DFT results

compound  space group  functional  remark  formation energy [eV atom⁻¹]
Bi4PO4Br  C2/m  PBE  -  -0.84
ordered Ga0.5Al0.5N  P3m1  r2SCAN  -  -1.18
Ga2Al4PAs5  Cm  PW91  -  -0.50
Rb2FeCoF6  Fm-3m  PBE+U  -  -2.56
MgSiSb2  Pna21  PBE+D3(BJ)  -  0.04
CsPdCoF5  Imma  PBE+U  -  -2.27
NbMo2WS8  Imm2  MACE-MPA-0 (machine-learned potential)  doubtful: it includes the strain energy of another functional's geometry  -0.86
Nb6ZnSn  Pm-3  PBEsol  doubtful: it includes the strain energy of another functional's geometry  -0.07